formula	symmetry	method	result
TiNiGe	Pnma	HSE06 + spin-orbit coupling	undoped conductivity σ along lattice vector a divided by scattering time τ at room temperature 11 ×10¹⁸ per Ω m s; undoped conductivity σ along lattice vector a divided by scattering time τ at 600 K 13 ×10¹⁸ per Ω m s; undoped conductivity σ along lattice vector a divided by scattering time τ at 900 K 15 ×10¹⁸ per Ω m s; ratio of b-axis electrical conductivity to relaxation time at room temperature without doping 30 ×10¹⁸ per Ω m s; ratio of b-axis electrical conductivity to relaxation time at 600 K without doping 37 ×10¹⁸ per Ω m s; ratio of b-axis electrical conductivity to relaxation time at 900 K without doping 45 ×10¹⁸ per Ω m s
BaAg2ZrS4	I222	r2SCAN + spin-orbit coupling	undoped conductivity σ along lattice vector a divided by scattering time τ at 600 K 0.00012 ×10¹⁸ per Ω m s; undoped conductivity σ along lattice vector a divided by scattering time τ at 900 K 0.0076 ×10¹⁸ per Ω m s; ratio of b-axis electrical conductivity to relaxation time at 600 K without doping 8.9e-05 ×10¹⁸ per Ω m s; ratio of b-axis electrical conductivity to relaxation time at 900 K without doping 0.0059 ×10¹⁸ per Ω m s; σcc/τ at zero doping and T = 600 K 0.00015 ×10¹⁸ per Ω m s; σcc/τ at zero doping and T = 900 K 0.0097 ×10¹⁸ per Ω m s